Calculated properties

We ran HSE06 on BaHfN2 (P4/nmm) and found that its energy of formation is -1.40 eV/atom.

When Mo2Pb9S4 (P-3m1) is calculated with r2SCAN+rVV10, the energy of formation is -0.33 eV/atom.

When KH4Cl5 (I-42m, No. 121) is calculated with r2SCAN+rVV10, the energy of formation is -0.96 eV/atom.

We ran r2SCAN on FePtP4 (P2_1/c, No. 14) and found that its energy of formation is -0.51 eV/atom.

We ran r2SCAN on Tb3Fe2N5 (Immm, No. 71) and found that its energy of formation is -1.25 eV/atom.

We ran r2SCAN on RbScP2O7 (R3m, No. 160) and found that its energy of formation is -2.84 eV/atom.

When Na2Ba2OTe2 (I4/mmm, No. 139) is calculated with r2SCAN+rVV10, the energy of formation is -1.90 eV/atom.

When Ti4Nb2O13 (C2/c, No. 15) is calculated with r2SCAN, the energy of formation is -3.15 eV/atom.